Computed values

According to LAK on r2SCAN geometries, an O atom (bonded to 3 In and 1 Zn; 3.51 Å from the defect) at interstitial H (charge -1; as a hydroxyl; nearest metals Zn at 2.3 Å, Zn at 2.4 Å, In at 2.5 Å, Zn at 2.7 Å and Ga at 2.8 Å) in amorphous In-Ga-Zn oxide (In:Ga:Zn = 5:1:3) (remark: such values missed their lab check; a learned potential made the glass; the structure isn't a minimum in HSE06; it may ionize in a larger cell; metals trap two of the electrons, and in HSE06 such forms are almost never as stable as charge +1; includes a lasting rearrangement of the glass) has a nuclear quadrupole coupling constant C_Q of ¹⁷O of -2.32 MHz.
At the LAK on r2SCAN geometries level, an O atom (bonded to 2 In and 1 Zn; 3.89 Å from the defect) at an O vacancy holding two H (charge +2; as one H on metal and a hydroxyl; the missing O was bonded to 3 In and 1 Zn; nearest metals In at 2.1 Å, In at 2.2 Å, Zn at 2.7 Å, In at 2.7 Å and Zn at 2.9 Å) in amorphous multicomponent oxide with In, Ga and Zn cations in a mole ratio of 3:1:1 (remark: such values missed their lab check; a learned potential made the glass) shows a nuclear quadrupole coupling constant C_Q of ¹⁷O of 5.48 MHz.
At the DFT-r2SCAN level, an O atom (bonded to 3 In and 1 Zn at 2.07 to 2.20 Å) in amorphous In-Ga-Zn oxide (In:Ga:Zn = 2:1:1) (defect-free, quenched sample 8) (remark: such values missed their lab check; a learned potential made the glass) shows a nuclear quadrupole coupling constant C_Q of ¹⁷O of -1.83 MHz and an electric field gradient asymmetry parameter of 0.27.
According to LAK on r2SCAN geometries, an O atom (bonded to 2 In and 1 Ga; 3.85 Å from the defect) at interstitial H (charge -1; as a hydroxyl; nearest metals Ga at 2.4 Å, In at 2.5 Å, In at 2.7 Å, In at 2.9 Å and In at 3.0 Å) in non-crystalline In-Ga oxide of metal composition In:Ga = 2:1 (remark: such values missed their lab check; a learned potential made the glass; the structure isn't a minimum in HSE06; it may ionize in a larger cell; metals trap two of the electrons, and in HSE06 such forms are almost never as stable as charge +1) has a nuclear quadrupole coupling constant C_Q of ¹⁷O of 4.57 MHz.
According to HSE06 on r2SCAN geometries, an O atom (bonded to 3 Ga at 1.83 to 1.90 Å) in amorphous multicomponent oxide with In, Ga and Zn cations in a mole ratio of 1:4:1 (defect-free, quenched sample 4) (remark: such values missed their lab check; a learned potential made the glass) has a nuclear quadrupole coupling constant C_Q of ¹⁷O of 6.00 MHz.
According to HSE06 on r2SCAN geometries, an O atom (bonded to 3 Ga; 3.38 Å from the defect) at an O vacancy holding one H (charge -1; as H on metal; the missing O was bonded to 3 Ga; nearest metals Ga at 1.7 Å, Ga at 1.7 Å, Ga at 2.0 Å, Ga at 3.3 Å and Ga at 3.3 Å) in amorphous Ga2O3 (a-Ga2O3) (remark: such values missed their lab check; a learned potential made the glass; metals trap two of the electrons) has a nuclear quadrupole coupling constant C_Q of ¹⁷O of 6.36 MHz.
According to HSE06 on r2SCAN geometries, an O atom (bonded to 3 In and 1 Ga at 1.88 to 2.29 Å) in amorphous multicomponent oxide with In, Ga and Zn cations in a mole ratio of 2:1:3 (defect-free, quenched sample 5) (remark: such values missed their lab check; a learned potential made the glass; the sign means little, as η is near 1) has a nuclear quadrupole coupling constant C_Q of ¹⁷O of -3.41 MHz.
At the HSE06 on r2SCAN geometries level, an O atom (bonded to 1 In and 3 Zn; 3.54 Å from the defect) at an O vacancy (charge +2; the missing O was bonded to 4 Zn; nearest metals Zn at 2.0 Å, Zn at 2.1 Å, Zn at 2.3 Å, Zn at 2.5 Å and Zn at 3.5 Å) in amorphous In-Zn oxide (In:Zn = 1:2) (remark: such values missed their lab check; a learned potential made the glass; includes a lasting rearrangement of the glass) shows a nuclear quadrupole coupling constant C_Q of ¹⁷O of -1.68 MHz.
At the LAK on r2SCAN geometries level, an O atom (bonded to 2 In, 1 Ga and 1 Zn; 3.85 Å from the defect) at an O vacancy holding one H (charge -1; as H on metal; the missing O was bonded to 4 In; nearest metals In at 1.5 Å, In at 2.1 Å, In at 2.2 Å, In at 2.5 Å and Zn at 3.7 Å) in amorphous multicomponent oxide with In, Ga and Zn cations in a mole ratio of 5:1:6 (remark: such values missed their lab check; a learned potential made the glass; it may ionize in a larger cell; metals trap two of the electrons, and in HSE06 such forms are almost never as stable as charge +1) shows a nuclear quadrupole coupling constant C_Q of ¹⁷O of -2.61 MHz.
At the HSE06 on r2SCAN geometries level, an O atom (bonded to 2 In and 1 Ga; to 3 In and 1 Ga without the defect; 3.95 Å from the defect) at interstitial H (charge -1; as a hydroxyl; nearest metals In at 2.5 Å, In at 2.6 Å, In at 2.8 Å, In at 3.0 Å and In at 3.3 Å) in non-crystalline In-Ga oxide of metal composition In:Ga = 3:1 (remark: such values missed their lab check; a learned potential made the glass; it may ionize in a larger cell; metals trap two of the electrons, and in HSE06 such forms are almost never as stable as charge +1) shows a nuclear quadrupole coupling constant C_Q of ¹⁷O of 4.54 MHz.
At the DFT-r2SCAN level, an O atom (bonded to 1 Ga and 3 Zn; 3.95 Å from the defect) at an O vacancy with one H 4.0 Å away (charge -1; as H on metal; the missing O was bonded to 2 Ga and 2 Zn; the metals nearest to the vacant site are Ga at 1.3 Å, Zn at 1.8 Å, Zn at 2.0 Å, Zn at 3.1 Å and Ga at 3.6 Å) in amorphous In-Ga-Zn oxide (In:Ga:Zn = 1:3:6) (remark: such values missed their lab check; a learned potential made the glass; metals trap two of the electrons, and in HSE06 such forms are almost never as stable as charge +1; includes a lasting rearrangement of the glass) shows a nuclear quadrupole coupling constant C_Q of ¹⁷O of -2.65 MHz and an electric field gradient asymmetry parameter of 0.30.
At the DFT-r2SCAN level, an O atom (bonded to 2 In and 1 Ga; 3.16 Å from the defect) at an O vacancy (charge 0; the missing O was bonded to 3 In and 1 Ga; nearest metals Ga at 1.5 Å, In at 2.2 Å, In at 2.2 Å, In at 2.8 Å and In at 3.6 Å) in amorphous multicomponent oxide with In, Ga and Zn cations in a mole ratio of 10:1:1 (remark: such values missed their lab check; a learned potential made the glass; the structure isn't a minimum in HSE06; includes a lasting rearrangement of the glass) shows a nuclear quadrupole coupling constant C_Q of ¹⁷O of 5.00 MHz and an electric field gradient asymmetry parameter of 0.08.
According to HSE06 on r2SCAN geometries, an O atom (bonded to 3 In and 2 Zn at 2.18 to 2.35 Å) in non-crystalline In-Zn oxide of metal composition In:Zn = 2:1 (defect-free, quenched sample 5) (remark: such values missed their lab check; a learned potential made the glass) has a nuclear quadrupole coupling constant C_Q of ¹⁷O of 2.41 MHz.
According to LAK on r2SCAN geometries, an O atom (bonded to 1 In, 1 Ga and 1 Zn; 2.56 Å from the defect) at an O vacancy with one H 3.1 Å away (charge -1; as H on metal; the missing O was bonded to 1 In, 2 Ga and 1 Zn; the metals nearest to the vacant site are Zn at 1.6 Å, In at 2.0 Å, Ga at 2.3 Å, In at 3.2 Å and Ga at 3.4 Å) in amorphous InGaZnO4 of low density (5.24 g/cm³) (remark: such values missed their lab check; a learned potential made the glass; it may ionize in a larger cell; metals trap two of the electrons, and in HSE06 such forms are almost never as stable as charge +1; the sign means little, as η is near 1) has a nuclear quadrupole coupling constant C_Q of ¹⁷O of -4.58 MHz.
At the LAK on r2SCAN geometries level, an O atom (bonded to 1 In and 2 Ga; to 2 In and 1 Ga without the defect; 1.83 Å from the defect) at interstitial H (charge -1; as a hydroxyl; nearest metals Ga at 2.4 Å, Zn at 2.6 Å, In at 2.8 Å, Ga at 3.0 Å and Ga at 3.1 Å) in amorphous multicomponent oxide with In, Ga and Zn cations in a mole ratio of 2:3:1 (remark: such values missed their lab check; a learned potential made the glass; metals trap two of the electrons, and in HSE06 such forms are almost never as stable as charge +1; includes a lasting rearrangement of the glass) shows a nuclear quadrupole coupling constant C_Q of ¹⁷O of 3.04 MHz.
At the LAK on r2SCAN geometries level, an O atom (bonded to 3 In; 2.98 Å from the defect) at an O vacancy holding two H (charge 0; as two H on metals; the missing O was bonded to 3 In; nearest metals In at 2.0 Å, In at 2.3 Å, In at 2.5 Å, Zn at 2.9 Å and In at 3.4 Å) in non-crystalline In-Zn oxide of metal composition In:Zn = 5:1 (remark: such values missed their lab check; a learned potential made the glass) shows a nuclear quadrupole coupling constant C_Q of ¹⁷O of 5.22 MHz.